crystal	space group	system	functional	remark	result	measured
orthorhombic TiSnO₄	Cmmm	SL with (m, n) = (1, 1)	RPBE	-	Voigt–Reuss–Hill shear modulus 92.97 GPa; Young's modulus E in the Hill approximation 236.7 GPa; νH 0.273; longitudinal sound speed in the polycrystalline material 7.457 km/s; polycrystalline transverse sound velocity 4.169 km/s; Debye characteristic temperature from elastic data 604.7 K	-
orthorhombic Cu₂InSb	Pmn2₁	-	LDA	-	heat of formation 0.05 eV/atom	-
monoclinic Zn₆SSe₅	Cm	-	r²SCAN	-	effective mass of electrons 0.14 mₑ	-
Y2TaNbO8	P-1	2 + 2 superlattice	GGA-PBEsol	-	heat of formation -3.34 eV/atom	-
MnFe3Pt2Ni2	Amm2	-	LDA	doubtful: it includes the strain energy of another functional's geometry	heat of formation -0.02 eV/atom	-
InSe	-	ultrathin sheet, bilayer, 180° twist, Se above a hollow site	PBE+D3(BJ)	-	interlayer binding energy Eb of the two sheets 0.306 J/m^2	-
triclinic Sr₂SeSO₆	P1̄	SL with (m, n) = (2, 2)	MACE-MPA-0 (machine-learned potential)	-	bulk modulus 52 GPa	-
monoclinic PdPtGeSi	Pm	SL with (m, n) = (1, 1)	GGA-PBE	-	mean interatomic distance between platinum and its 10 nearest neighbouring atoms 2.727 angstrom; mean interatomic distance between palladium and its 10 nearest neighbouring atoms 2.730 angstrom	-
trigonal SrMg₂N₂	P3̄m1	-	GGA-PBE	-	V/N 14.7 Å^3/atom	-
trigonal CrFeCN	P3m1	SL with (m, n) = (1, 1)	PET-OMat-S (machine-learned potential)	-	bulk modulus 201 GPa	-
Li2InAs	P4/mmm	-	PET-OMAD-S (machine-learned potential)	-	Voigt–Reuss–Hill shear modulus 16.84 GPa; Young's modulus E in the Hill approximation 44.41 GPa; elastic constant C11 55.66 GPa; elastic constant C12 42.11 GPa; elastic constant C13 33.65 GPa; elastic constant C33 44.19 GPa	-
rutile TiO2	P42/mnm	-	RPBE	-	Voigt–Reuss–Hill shear modulus 105.8 GPa; Young's modulus E in the Hill approximation 267.4 GPa; elastic constant C11 238.4 GPa; elastic constant C12 144.9 GPa; elastic constant C13 135.0 GPa; elastic constant C33 447.7 GPa	shear modulus 113.1 GPa (rutile), Young's modulus 283 GPa (rutile, ceramic), C11 273 GPa (rutile, single crystal, 293 K), C12 177.96 GPa (rutile, single crystal, 298 K), C13 146 GPa (rutile, 298 K), C33 483.95 GPa (rutile, single crystal, 298 K)
SnGeSi6	P3m1	3 + 3 superlattice	PET-MAD-S 1.6 (machine-learned potential)	-	V/N 22.1 Å^3/atom	-
GeSb₂Te₄	-	ultrathin sheet	HSE	doubtful	EA 4.13 eV	-
LaLu2AlO6	R3	-	GGA-PBE	-	harmonic average of the effective mass of holes over crystal directions 2.518 mₑ	-
Sb2SeTe2	-	sheet	r²SCAN+D3(BJ)	-	calculated Eg (direct) 1.012 eV	-
YCl	-	ultrathin sheet, parallel-stacked bilayer, Cl on top of Cl	PBE+D3(BJ)	-	calculated band-gap energy 0.00 eV	-
wurtzite AlP	-	-	PW91	-	harmonic average of the effective mass of holes over crystal directions 0.443 mₑ	-
cubic SnSiO₄	F4̄3m	-	SevenNet-l3i5 (machine-learned potential)	-	heat of formation -1.98 eV/atom	-
Ni	Fm-3m	-	GGA-PBE	-	theoretical density 8.957 g/cm3; nearest-neighbor distance averaged over all atoms 2.487 angstrom; lattice parameter along the a axis 3.518 angstrom; mean interatomic distance between nickel and its 12 nearest neighbouring atoms 2.487 angstrom	density 8.85 g/cm³ (fcc), a = 3.52 Å (fcc, 298 K)
tetragonal VS₂	I4̄2d	-	LDA	-	net magnetic moment μ 0.33 μB/atom	-
orthorhombic TaGeSi	Fdd2	-	MS2	-	average DOS within approximately ±0.4 eV of the Fermi level 0.343 states/eV per atom	-
In₂Te₃	-	ultrathin sheet, parallel-stacked bilayer, Te on top of Te	PBE+D3(BJ)	-	lattice parameter along the a axis 4.194 angstrom; nearest-neighbor distance averaged over all atoms 2.923 angstrom; height difference Δz between the highest and lowest atoms 17.84 angstrom; interlayer separation d (center to center) 10.80 angstrom	-
tetragonal Pt₆SbAs	I4mm	SL with (m, n) = (1, 1)	rSCAN	-	average DOS within approximately ±0.4 eV of the Fermi level 0.412 states/eV per atom	-